First-principles data

With r2SCAN+rVV10//rev-vdW-DF2, we obtain for the reaction NH3* → NH2* + H* on Ru/Si-terminated CsCl-type RuSi(110) precovered with 6.2 N per nm² (0.97 nm² cell) (remark: not checked against measurements; the surface itself rearranges; an adsorbed state may be short-lived) a reaction energy E_rxn, non-interacting separate adsorbates of 0.66 eV. With r2SCAN+rVV10//rev-vdW-DF2, we obtain for the reaction Al(CH3CH(CH2)CH3)2* + ZrI4* → Al(CH3CH(CH2)CH3)2I* + ZrI3* on Al-terminated D023-ZrAl3(110) (remark: this method puts whole depositions too far uphill) a reaction energy E_rxn, non-interacting separate adsorbates of 0.45 eV. Calculations on the reaction CH3CH2C(O)CHCCCH* → CH2CH2C(O)CHCCCH* + H* on Ir(100) with RPBE//rev-vdW-DF2 (remark: not checked against measurements) yield a reaction energy E_rxn, non-interacting separate adsorbates of -0.13 eV. With rev-vdW-DF2, we obtain for the elementary step HCOOH(ad) → COOH(ad) + H(ad) on acac-modified Rh(111) (ligand density 1.9 nm⁻²) (1.57 nm² cell, acac: acetylacetonate) (remark: not checked against measurements) a reaction energy E_rxn, non-interacting separate adsorbates of -0.79 eV. Calculations on the reaction Hf(MeCp)(NH2)* → Hf(NH2)* + (MeCp)* on Hf/N-terminated HfN(100) with r2SCAN+rVV10//rev-vdW-DF2 (remark: this method puts whole depositions too far uphill) yield a reaction energy E_rxn, non-interacting separate adsorbates of 1.30 eV. With optB88-vdW//rev-vdW-DF2, we obtain for the reaction RuCl2(CO)3* → RuCl(CO)3* + Cl* on Al/Ru-terminated RuAl(110) (remark: this method puts whole depositions too far uphill) a reaction energy E_rxn, non-interacting separate adsorbates of -0.69 eV. With optB88-vdW//rev-vdW-DF2, we obtain for the reaction Me-amd* → CH3NC(CH3)NCH2* + H* on Al-terminated Ni2Al3(10-11) (Me-amd: N,N'-dimethylacetamidinate) (remark: not checked against measurements) a reaction energy E_rxn, non-interacting separate adsorbates of -0.27 eV.